DFT results

r2SCAN+rVV10 run on Mg2CoSe3 (space group P-3m1) (remark: the magnetic order is undecided) finished: magnetization M = 0.0 Bohr magnetons per atom
DFT (r2SCAN) run on V4CrMg2Cu2NaO16 (space group #12) (remark: the magnetic order is undecided) finished: magnetization M = 0.0 Bohr magnetons per atom
DFT (r2SCAN) run on PtAu2ZrO5 (space group Pm) finished: magnetization M = 0.0 Bohr magnetons per atom
r2SCAN+rVV10 run on IrI2Br2 (space group #2) finished: magnetization M = 0.0 Bohr magnetons per atom
DFT (r2SCAN) run on LiNbO3-type magnesium metatitanate (space group #161) finished: magnetization M = 0.0 Bohr magnetons per atom
DFT (r2SCAN) run on chromium tetraboride (space group #58) finished: magnetization M = 0.0 Bohr magnetons per atom
DFT (r2SCAN) run on Ga6HgGeAs8 (space group #216) finished: magnetization M = 0.0 Bohr magnetons per atom
DFT (r2SCAN) run on NaAlO2 (space group Pna21) finished: magnetization M = 0.0 Bohr magnetons per atom